Sb₂AlNAs₂ (P3̄m1, trigonal); OFR2; computed E_g 0.00 eV
Sr2BiSbO4BrCl (Pm), at 8 GPa; MGGAC; directional harmonic mean hole mass ⟨1/m_h*⟩⁻¹ 1.229 m₀
Cs2TiBr4I2 (Immm); DFT (LDA); directional harmonic mean hole mass ⟨1/m_h*⟩⁻¹ 0.764 m₀
niobium chromium phosphide (NbCrP) (P6̄2m, hexagonal); TM; magnetization M 0.00 μB/atom
CdZnCu₄Ge₂S₂Se₆ (Cm, monoclinic), at 1.5 GPa; DFT-HSE06; computed direct gap E_g,dir 1.151 eV
Pt₂SnS₃Se₃ (P3m1, trigonal), -0.8% biaxial strain in the (0001) plane; r2SCAN+D3(BJ); CBM effective mass 0.50 m₀
Ca-Ag compound CaAg₂ (Imma, orthorhombic), +2% biaxial strain in the (001) plane, other dimensions held; mBEEF; near-Fermi-level density of states (DOS, window half-width ≈ 0.2 eV) 0.377 states/eV per atom
zirconium tantalum nitride (Zr₃Ta₅N₆) (C2/m, monoclinic); PET-OMat-S (machine-learned potential); G_Hill 113.1 GPa; modulus of elasticity (Hill average) 294.3 GPa; ν_VRH 0.301; speed of sound (longitudinal, polycrystalline) 5.799 km/s; S-wave velocity of the polycrystalline material 3.095 km/s; Debye temperature from elastic wave velocities 441.4 K
Cd-Ga-Sn compound Cd₂Ga₂Sn₃ (C2/c, monoclinic), P-1 order with 75% unlike pairs; DFT-r2SCAN; calculated density 7.061 g/cm³; average nearest-neighbor distance 2.933 Å; length of lattice vector a 8.569 Å; cell parameter along the b axis 10.99 Å; unit-cell parameter c 8.251 Å; lattice parameter β (conventional cell) 119.3 °
Zr₂Hf₂S₅Te₃ (Pm, monoclinic), -1.2% uniaxial strain along [001]; r2SCAN+D3(BJ); length of lattice vector a 6.488 Å; cell parameter along the b axis 3.725 Å; unit-cell parameter c 12.87 Å; calculated density 5.800 g/cm³; average nearest-neighbor distance 2.621 Å; smallest first-neighbour distance of hafnium 2.513 Å
palladium cobalt platinum germanide (PdCo₂PtGe₂) (P3m1, trigonal); DFT (LDA); enthalpy of formation -0.26 eV per atom
Zn₄HgS₃Se₂ (Imm2, orthorhombic); vdW-DF2; directional harmonic mean hole mass ⟨1/m_h*⟩⁻¹ 0.242 m₀
lanthanum zirconium cobalt germanide (LaZrCo₂Ge₂) (P3̄m1, trigonal); MACE-MPA-0 (machine-learned potential) (remark: without LO-TO splitting); maximum zone-center phonon frequency (no LO-TO splitting) 203 cm^-1
Fe₂WCSn (P4/mmm, tetragonal), -1% biaxial strain in the (001) plane; PET-OMat-S (machine-learned potential); volume 12.9 Å³/atom
Gd2BiO2 (I4/mmm); rev-vdW-DF2+U; magnetization M 2.80 μB/atom
SrGeSb₂O₈ (C2/m, monoclinic); DFT-PBEsol; G_Hill 30.11 GPa; modulus of elasticity (Hill average) 75.50 GPa; ν_VRH 0.254; speed of sound (longitudinal, polycrystalline) 4.200 km/s; S-wave velocity of the polycrystalline material 2.413 km/s